crystal & symmetry & theory & modulus of rigidity [GPa] & Young's modulus [GPa] \\
\hline
CsGaTe2 & C2/c, no. 15 & r²SCAN & 5 & 14 \\
Ca2YAl3Hf2O12 & I4_1/acd, no. 142 & r²SCAN & 84 & 213 \\
LaAgTe2 & P2_1/c, no. 14 & r2SCAN+rVV10 & 22 & 57 \\
RhSiTe & P2_1/c, no. 14 & r2SCAN+rVV10 & 81 & 201 \\
Co6GeB2 & Immm & r²SCAN & 109 & 283 \\
YbY2HfSe6 & R3, no. 146 & r²SCAN & 26 & 69 \\
CaTi36Si17N18 & P-6m2, no. 187 & r²SCAN & 119 & 294 \\
YNi3Al4O12 & Im-3, no. 204 & r²SCAN & 145 & 361 \\
FeAl(AsO4)2 & C2/m, no. 12 & r2SCAN+U & 69 & 171 \\
Ba2VSe4 & P2_1/m, no. 11 & r2SCAN+rVV10 & 15 & 39 \\
CaMgMo6S8 & P-1, no. 2 & r2SCAN+rVV10 & 34 & 89 \\
LiY7Ir16O48 & P31m, no. 157 & r²SCAN & 53 & 142 \\